Simulation summary

AlInN2 [No. 33]
functional: hybrid DFT (HSE06)
formation energy: -0.70 eV/atom

Ba3Pd2Zn7 [I4/mmm]
functional: DFT (r2SCAN)
formation energy: -0.28 eV/atom

Ti5Te4 [No. 87]
functional: DFT (PBEsol)
formation energy: -0.74 eV/atom

In2AsS [No. 123]
functional: DFT (r2SCAN)
formation energy: -0.44 eV/atom

Al2Sc5Ge2 [No. 62], spin-restricted
functional: r2SCAN+rVV10
formation energy: -0.64 eV/atom

Sb2Te2S [Pnma]
functional: r2SCAN+rVV10
formation energy: -0.15 eV/atom

gamma-tantalum oxide nitride
functional: r2SCANh
formation energy: -2.15 eV/atom

SnTi4Se8 [No. 166]
functional: r2SCAN+rVV10
formation energy: -1.17 eV/atom

In2PbS4 [No. 12]
functional: DFT (r2SCAN)
formation energy: -0.72 eV/atom

trititanium pentaoxide [No. 63]
functional: r2SCAN+U
formation energy: -3.21 eV/atom
measured: Ti3O5 (C2/m): formation enthalpy = -2459.4 kJ/mol (298 K)

BeHg3Se4 [No. 121]
functional: DFT (r2SCAN)
formation energy: -0.40 eV/atom

cryolite-type ErK3F6 [No. 14]
functional: DFT (r2SCAN)
formation energy: -3.61 eV/atom

LaAuCd [P-62m]
functional: DFT (r2SCAN)
formation energy: -0.74 eV/atom

MgPd4Au4 [I4/mmm]
functional: DFT (r2SCAN)
formation energy: -0.30 eV/atom

Mg2SnO4 [Imma]
functional: r2SCAN+rVV10
formation energy: -2.49 eV/atom

Nb24ScLa7O72 [No. 1], spin-restricted
functional: DFT (r2SCAN)
formation energy: -3.10 eV/atom

double perovskite ReBa2LiO6
functional: DFT (r2SCAN)
formation energy: -2.59 eV/atom

Mn2Ge [No. 62]
functional: DFT (r2SCAN)
formation energy: -0.17 eV/atom

AlNi4Nd [No. 65]
functional: DFT (r2SCAN)
formation energy: -0.44 eV/atom

Sb2OS2 [P4/nmm]
functional: r2SCAN+D4
formation energy: -0.62 eV/atom

CaPd4Sn2 [P42/mnm]
functional: DFT (r2SCAN)
formation energy: -0.61 eV/atom

CrTiC2 [No. 166]
functional: DFT (r2SCAN)
formation energy: -0.43 eV/atom

Cu2Hg3S4 [C2/c]
functional: DFT (r2SCAN)
formation energy: -0.20 eV/atom

pyrochlore Ru2Tl2O7
functional: DFT (r2SCAN)
formation energy: -1.04 eV/atom

GaNaGeSe4 [No. 82]
functional: r2SCAN+rVV10
formation energy: -0.70 eV/atom

ZnCdTe2 [No. 122]
functional: hybrid DFT (HSE06)
formation energy: -0.60 eV/atom

V2Sb [No. 139]
functional: DFT (PBEsol)
formation energy: -0.14 eV/atom

GaY6Se4S [No. 12]
functional: r2SCAN+rVV10
formation energy: -1.92 eV/atom

AlCdPd2 [No. 225]
functional: DFT (r2SCAN)
formation energy: -0.62 eV/atom

Tl2Pd3Li3 [No. 160]
functional: DFT (r2SCAN)
formation energy: -0.39 eV/atom

SnBa2Te3 [No. 62]
functional: r2SCAN+rVV10
formation energy: -1.31 eV/atom

NiMgTb [No. 63]
functional: DFT (r2SCAN)
formation energy: -0.31 eV/atom